{"formula": "α-cristobalite SiO2(101) with a single-silanol density of 4.9 nm⁻²", "case": "band of the rock of CH3 bonded to N (mixed with the antisymmetric deformation of CH3 bonded to N; the 2nd highest in wavenumber of 4 such; one mode per cell) at the reacting site after the step O-H* + SiMe2(NMe2)2 → O-SiMe(NMe2)2* + CH4, cell area 1.6 nm²", "xc": "r2SCAN+rVV10", "remark": "the product may have lower forms", "assigned motion's contribution to the vibrational band [%]": 56}